Computed values

compound  space group  system  method  remark  quadrupole coupling eQVzz/h of ⁹¹Zr [MHz]
monoclinic ZrO2  P21/c  Cl on O's site next to interstitial F, charge -1, spin 1/2, on the O site with 3 Zr at a mean 2.09 Å, about C1 symmetry, nucleus: Zr with 7 O at 2.06 to 2.28 Å, 3.16 Å from the atom with the most spin  r2SCAN on HSE06 geometries  not checked against measurements  -10.1